Computed values

compound	space group	system	functional	remark	result
Tl2SnFCl5	I4mm	-	r2SCAN meta-GGA	-	energy of formation -1.42 eV per atom
La6P3As2Bi	C2/m, no. 12	neutral Xe_i defect, supercell size: 36 atoms	r2SCAN meta-GGA	-	computed gap between filled and empty levels 0.000 eV
ZrCoCu2	I4/mmm	-	BEEF-vdW	-	density of states within about 0.4 eV of the Fermi level 0.362 states/eV per atom
Si6Ge5Sn	Pm, no. 6	B_Si defect (site 4 of 6), site fraction 1/24	SevenNet-0 (machine-learned potential)	-	substitution energy 0.66 eV
ScIn2Hf4N7	C2/m, no. 12	-	vdW-DF2	-	density of states within about 0.4 eV of the Fermi level 0.176 states/eV per atom
Na7Ag5Sb4O16	P2, no. 3	-	HSE06 hybrid DFT	-	density 5.655 g/cm³; mean distance to the nearest neighbour 2.103 Å; lattice constant a 6.855 Å; lattice constant b 7.020 Å; lattice constant c 8.806 Å; β of the conventional cell 90.05 °
Nb2CuCS2	P3m1	W substituting for Nb (3-fold site), 1 in 8	r2SCAN meta-GGA	-	density of states within about 0.4 eV of the Fermi level 0.265 states/eV per atom
BaAgBi(11-20) surface	P-6m2, no. 187	9.7 Å thick film	r2SCAN meta-GGA	-	computed band gap 0.21 eV
Pd2Ni2GeTi	P4mm, no. 99	-	DFT-LDA	doubtful: the average over energy may be far from the value at the Fermi level itself, and can even change the other way	density of states within about 0.4 eV of the Fermi level 0.551 states/eV per atom
GaSF	Pnnm, no. 58	nanosheet, thickness of 2 layers	rVV10	-	mean electron mass 0.31 electron masses
EuAgSeF	-	(101)-oriented film, thickness ~11 Å, Te replacing the outermost Se atoms	HSE06 hybrid DFT	-	ionization potential 4.39 eV
ScSi	Pnma	-	LAK	-	density of states within about 0.4 eV of the Fermi level 0.444 states/eV per atom
LaAuIn	-	(001)-oriented film, ≈12-Å-thick layer with the outermost La substituted by Sr, indices in the ordered crystal's lattice basis	DFT (PBEsol)	-	density of states within about 0.2 eV of the Fermi level 0.735 states/eV per atom
Cu7Al3(110) surface	C2/m, no. 12	14.3 Å thick film	DFT (PBEsol)	-	mean distance to the nearest neighbour 2.477 Å; distance between the film's outermost nuclei 13.16 Å; shortest distance between two atoms 2.388 Å
Hf2Zr3C5	C2/m, no. 12	O_C defect (next to 4 Hf and 2 Zr), site fraction 1/15	r2SCAN meta-GGA	-	lattice constant a 10.98 Å; lattice constant b 3.309 Å; lattice constant c 8.102 Å; mean distance from the doped site to its 6 nearest neighbours 2.391 Å; change in volume per atom -0.257 %
YAlO3	Pnma	(001) surface, 5.2 Å film	BEEF-vdW	-	ionization potential 5.88 eV
Ge4Se3Te	Pm, no. 6	neutral V_Se defect (site 1 of 3), supercell size: 32 atoms	sX-LDA	-	computed widest gap near the Fermi level 0.467 eV; computed gap between filled and empty levels 0.467 eV
RbNiBr3	P63/mmc, no. 194	neutral V_Ni defect, relative to the pure elements, supercell of 30 atoms	r2SCAN meta-GGA	not the ground state	defect formation energy 2.96 eV
CaRh2GeP	I4mm, no. 107	In_Ge defect, 11.1% In substitution	mBEEF	-	density of states within about 0.4 eV of the Fermi level 0.426 states/eV per atom
Ti5Rh4Pt	P4/mmm	(101) surface, 8.6 Å film	DFT (PBEsol)	-	density of states within about 0.2 eV of the Fermi level 1.081 states/eV per atom
Fr4OCl2	-	(100)-oriented film, ≈14-Å-thick layer with the outermost Fr substituted by Rb, indices in the ordered crystal's lattice basis	HSE06 hybrid DFT	-	ionization potential 2.73 eV
Hf3Co2NiSi3(11-20) surface	P3m1, no. 156	7.9 Å thick film	BEEF-vdW	-	work function 4.15 eV
Ca2Pd2Ag	C2/m	-	vdW-DF2	-	density of states within about 0.4 eV of the Fermi level 0.348 states/eV per atom
PtBi2Se	R-3m	-	HSE06 hybrid DFT	doubtful: it includes the strain energy of another functional's geometry	energy of formation -0.24 eV per atom